DFT results

| formula | symmetry | system | theory | remark | result |
|---|---|---|---|---|---|
| monoclinic HfO2 | P21/c | C on O's site next to Sn on Hf's site, on the O site with 3 Hf neighbours at a mean 2.08 Å, net spin 1 μB at charge +3 and 0 μB at charge +2 | HISS | it has rearranged away from the named sites; one charge is never the lowest (negative U); the host also self-traps holes; such values missed their lab check | PL FWHM (0 K, hole capture, initial charge +2) 0.55 eV |
| 3C-SiC | F-43m, No. 216 | O on the C site (O_{C}), net magnetization 0 μB (q = +2), 1 μB (q = +1) | DFT (r2SCAN) | such values missed their lab check | PL FWHM (0 K, hole capture, initial charge +1) 0.26 eV |